Calculations on the reaction Si-O + H2O → Si-OH + H-O of one molecule with one Si-O bond in amorphous Zn2SiO4 (at one 1.65 Å bond picked as typical, with the attacked Si bonded to 4 O, and the leaving O to 1 Si and 2 Zn at angles of 117° and 134° to the bond) with transition-state theory on r2SCAN+rVV10 (remark: not checked against measurements; a learned potential made the glass; other bonds change too; the search is unsure in glasses with a metal; the highest of 2 saddles; includes the molecule's move from another atom, where it may react more easily; rough, as the saddle's unstable mode wasn't resolved; no tunnelling or back reaction) yield a log₁₀ of the elementary-step rate constant in s⁻¹ once the molecule has reached the bond, at 400 °C of -3.2 and a log₁₀ of the elementary-step rate constant in s⁻¹ once the molecule has reached the bond, at 900 °C of 3.8. With ωB97M-V//ωB97X-D3(BJ), we obtain for dissociative ionization of gas-phase SiH(NH2) by electron impact to give Si(NH2)⁺ + H + 2e⁻ (remark: not checked against measurements) a thermochemical threshold at 0 K of 9.87 eV.